{"formula": "amorphous-phase InGaZnO4", "case": "O atom (bonded to 2 In and 1 Ga; 2.69 Å from the defect) at an O vacancy holding one H (charge -1; as H on metal; the missing O was bonded to 1 In, 1 Ga and 1 Zn; nearest metals Ga at 1.4 Å, In at 1.7 Å, Zn at 2.2 Å, Zn at 3.3 Å and In at 3.5 Å)", "xc": "r²SCAN", "remark": "not checked against measurements; a learned potential made the glass; metals trap two of the electrons, and in HSE06 such forms are almost never as stable as charge +1; without the cell's charged background, about 0.2 eV higher per unit of positive charge; with the core hole its sign may differ", "initial-state contribution to the O 1s binding energy shift from the average over O atoms in the defect-free film [eV]": -0.02, "initial-state contribution to the O 1s binding energy shift, referenced to the same atom with no defect present [eV]": 0.13}